First-principles data

1. Ba₄PdO₆ [R-3c, #167]: HSE06 calculated minimum direct energy gap 2.90 eV
2. Li₂Pd₂Si [Fddd, #70]: r²SCAN phonon-limited resistivity at room temperature along the most conductive direction (r2SCAN, with any spin-orbit correction) 13.79 micro-ohm cm
3. CsLuZnTe₃ [Cmcm, #63]: r2SCAN+rVV10 ΔE_f -1.26 eV/atom
4. MnFeCo₆ [Amm2, #38]: r²SCAN B_0 191 GPa
5. BaPd₂SnAs [P4/nmm, #129]: r²SCAN calculated bandgap energy 0.00 eV
6. Sc₄SiTe₃ [R-3m, #166]: r²SCAN elastic shear modulus 41 GPa, elastic modulus 101 GPa
7. ScInS₃ [I4₁/amd, #141]: DD-RSH-CAM with spin-orbit coupling calculated E_g^dir − E_g (DD-RSH-CAM) 0.00 eV
8. TaAlB [Cmcm]: r²SCAN theoretical density 9.73 g/cm³, energy relative to the most stable decomposition products 58 meV atom⁻¹, cohesive energy per atom 6.46 eV/atom, DOS at E_F 0.32 per eV per atom
9. ZrTaO₄ [P2₁/c, #14]: r2SCAN+rVV10 ΔE_f -3.25 eV/atom
10. Na₅Ag₂Tl₅ [R-3m, #166], (10-14) surface plane: r²SCAN surface formation energy 0.39 J/m2
11. Ca6HfS8 [Fm-3m]: r2SCAN, from the elastic constants polycrystalline P-wave velocity V_P 5.83 km/s, shear-wave speed in the polycrystal 3.49 km/s, θ_D from the elastic constants C_ij 397 K
12. Tl₃CuBr₆ [P2₁/c, #14]: r2SCAN+rVV10 elastic shear modulus 10 GPa, elastic modulus 27 GPa
13. HgCdTe₂ [R3m, #160]: HSE06+D3 total magnetic moment per atom 0.00 μB per atom
14. TaNbCo [Fmmm, #69]: GGA-PBEsol theoretical density 12.22 g/cm³, energy relative to the most stable decomposition products 0 meV atom⁻¹, DOS at E_F 0.79 per eV per atom
15. Ca₅B₃N₆ [Im-3m, #229]: Meep, on r2SCAN WGP extinction ratio at 248 nm 19.9 dB, pass-axis transmittance of the wire grid at 248 nm 48 %
16. La3Ga5O12 [Ia-3d]: a photodiode's simulation (drift-diffusion, with HSE06's gap and AMSET on r2SCAN's bands) photodiode 3 dB bandwidth 6.74 GHz, efficiency-bandwidth product 6.74 GHz, saturation photocurrent per unit area 748.7 A/cm², QE at 193 nm 100 %
17. Ga2GeSe [I-42d]: r2SCANh calculated bandgap energy 1.34 eV
18. BaSr₂O₃ [P-3m1, #164]: r2SCANh total magnetic moment per atom 0.00 μB per atom
19. ZnGe(PO₄)₂ [P3₂21, #154]: r2SCAN+rVV10 theoretical density 3.65 g/cm³, energy relative to the most stable decomposition products 53 meV atom⁻¹, cohesive energy per atom 5.11 eV/atom
20. Na₃Nb₁₂O₃₁ [Pm, #6]: r²SCAN highest magnetic moment on any atom 0.18 Bohr magnetons, μ_0M_s 0.00 T, magnetic energy difference ΔE = E_other − E_FM (lowest-energy other order) -76 meV per magnetic atom
21. Ni₃Ge₂ [Pnma, #62]: r²SCAN elastic shear modulus 73 GPa, elastic modulus 193 GPa
22. CuHgMn₂O₆ [C2/m, #12]: r2SCANh total magnetic moment per atom 0.00 μB per atom
23. Ti₂As₃Se [P4mm, #99]: r²SCAN net transport spin polarization along the majority-spin direction 0.00 %, ħω_p (minimum over directions) 1.21 eV, maximum plasma frequency over all directions 4.66 eV, resistivity scaling figure of merit ρ_0 × λ 24.4 10⁻¹⁶ Ω m², resistivity times electron mean free path along the axis where the product is smallest 17.3 10⁻¹⁶ Ω m², resistivity × electron MFP, worst axis 137.3 10⁻¹⁶ Ω m²
24. Cu₃Cr₄Se₈ [Imm2, #44]: r²SCAN ΔE_f -0.65 eV/atom
25. AgMg₂InSe₄ [Pmn2₁, #31]: r²SCAN calculated bandgap energy 1.74 eV
26. B3 calcium telluride, temperature: 300: r²SCAN c-axis lattice thermal conductivity at room temperature from the Boltzmann transport equation with r2SCAN 3.90 W/m·K
27. Sr2Y3Te6 [C2/m], (110) surface: r2SCAN+rVV10 surface formation energy 0.59 J/m2
28. Y₆Al₃O [Cmc2₁, #36]: r²SCAN (remark: the magnetic order is undecided) highest magnetic moment on any atom 0.07 Bohr magnetons, μ_0M_s 0.03 T, magnitude of the spin polarization at the Fermi level 9 %
29. LiTa₃O₈ [C2/c, #15]: r2SCAN+rVV10 B_0 126 GPa
30. LaSnSbO6 [P312], temperature: 300, mass of: Sn, mass: 47.9: Boltzmann equation in r2SCAN, with Sn's mass set to 47.9 wave-like tunneling fraction of the lattice thermal conductivity at room temperature from the Boltzmann transport equation in r2SCAN with the mass of one element altered 2.11 %, four-phonon contribution to the total scattering rate of heat-carrying phonons at room temperature with one element's mass modified (BTE, r2SCAN) 4.0 %, mean free path Λ_50 at which the normalized cumulative κ_lat reaches 0.5 (r²SCAN BTE, one element's mass modified, T = 300 K) 31.9 nm, κ_ph,a (300 K, r2SCAN BTE, modified mass for one atomic species) 9.06 W/m·K, r2SCAN lattice thermal conductivity κ_lat in the b direction at room temperature from the Boltzmann transport equation with one element's mass altered 9.06 W/m·K, κ_L along c at room temperature (r2SCAN BTE, mass of one atomic species changed) 6.46 W/m·K
31. TiNb₃N₄ [Pm-3m, #221]: r²SCAN B_0 318 GPa
32. beta-NaFeO2-type magnesium tin nitride: r²SCAN theoretical density 5.10 g/cm³, energy relative to the most stable decomposition products -111 meV atom⁻¹, cohesive energy per atom 4.14 eV/atom